Computed values

Crystal; System; Method; Remark; Result
the reaction IrI* → Ir* + I* on Si-terminated IrSi(011) (axes b < a < c); -; RPBE//rev-vdW-DF2; this method puts whole depositions too far uphill; reaction energy (each species adsorbed separately) 0.41 eV
amorphous Hf₂Si₂O₅N₂ network; reaction Si-N + H2O → Si-OH + H-N of one molecule with one Si-N bond, one representative scissile bond of 1.69 Å making angles of 120° and 151° at N, first shells: 2 O and 2 N around the attacked Si, 3 Si around the leaving N; rev-vdW-DF2 on r²SCAN+rVV10 geometries; "the same calculation in r2SCAN+rVV10 missed its lab check on reaction energies; a learned potential made the glass; other bonds change too; the search is unsure in glasses with a metal; the attacked bond doesn't fully break"; reaction energy (from the free gas and the empty glass, negative if favourable) 0.69 eV
surface reaction Al(CH₃CH(CH₂)CH₃)3(ads) + RhF₆(ads) → Al(CH₃CH(CH₂)CH₃)3F(ads) + RhF₅(ads) on Al/Rh-terminated RhAl(110); -; r²SCAN+rVV10//rev-vdW-DF2; this method puts whole depositions too far uphill; reaction energy (each species adsorbed separately) -4.12 eV
reaction Ir(hfac)(CO)2* + O* → Ir(hfac)(CO)* + CO2* on Ir(111); hfac: hexafluoroacetylacetonate; optB88-vdW//rev-vdW-DF2; this method puts whole depositions too far uphill; reaction energy (each species adsorbed separately) 0.55 eV